Calculated properties

Within r2SCAN+rVV10, the reaction AsH3(g) → AsH2* + H* (dissociative adsorption; AsH2 goes to the Ge atom and H to the Sn atom) at neighbouring atoms of two dimers in one row (bare Ge and bare Sn) on clean germanium (001) surface with a 2×1 reconstruction (2.56 nm² cell) (remark: not checked against measurements; the adsorbed state is at another site) is found to have a reactant adsorption energy (negative if bound) of -0.87 eV.
the surface reaction W(OH)Cl₄(ads) + H(ads) → WCl₄(ads) + H₂O(ads) on W(110) was studied in RPBE//rev-vdW-DF2 (remark: this method puts whole depositions too far uphill), where its reaction energy relative to isolated adsorbed species, without coadsorbate interactions equals 0.76 eV.